Rb2Se (111) with a Cu2SnTe3 (121) overlayer by r2SCAN+rVV10 (remark: this method failed a lab check: work of separation) → work of separation 0.57 J/m²
Ta2O5 (111) on a CaMoO4 (112) substrate by r2SCAN+rVV10 with HSE06 band edges → valence offset (film less substrate) 0.94 eV, conduction offset (film less substrate) 0.81 eV
Pd3B/Ge (110) interface by r2SCAN with HSE06 band edges (remark: this method failed its lab check) → electron barrier 0.66 eV, hole barrier -0.01 eV
MoN (10-10) with an orthorhombic SrZrO3 (010) overlayer by r2SCAN+rVV10 (remark: this method missed its lab check) → electronic permittivity of the film along the normal 4.25
P41212 Ti5Si4(001) on P6/mmm ScB2(11-20) by r2SCAN+rVV10 → work of separation 3.57 J/m², shortest distance across 1.99 Å, contact potential -0.19 eV
Cd (0001)/HfO2 (100) (polar orthorhombic hafnia type) by r2SCAN+rVV10 → spacing 2.59 Å
Ca2Sn (100) with a 4H SiC (10-10) overlayer by r2SCAN+rVV10 → work of separation 1.89 J/m², shortest distance across 2.39 Å, interface dipole 2.25 eV
HgCdTe2 (100) [zincblende (110)] with a LiAlSi (110) overlayer by r2SCAN+rVV10 → work of separation 0.80 J/m², shortest distance across 2.48 Å, interface dipole -0.45 eV
CuZn (110)/TiO2 (101) (anatase type) by r2SCAN+rVV10 → spacing 1.96 Å
Fd-3m ZnGa2O4(111) on Pmn21 Cu3AsS4(110) by r2SCAN+rVV10 → work of separation 1.35 J/m², shortest distance across 1.97 Å, interface dipole -0.80 eV
Bi0.5La0.5ScO3/SrSn0.75Zr0.25O3, (001) orientation, at the in-plane lattice constant of BaSnO3 by a dielectric-dependent hybrid + spin-orbit coupling (remark: this method failed a lab check: barrier for electrons) → electron barrier from the first layer into the second 0.071 eV
interface between amorphous Ga0.7Si0.3O1.65 and 4H-SiC by dielectric-dependent PBE0 (remark: a learned potential made the glass) → theoretical insulator gap 6.033 eV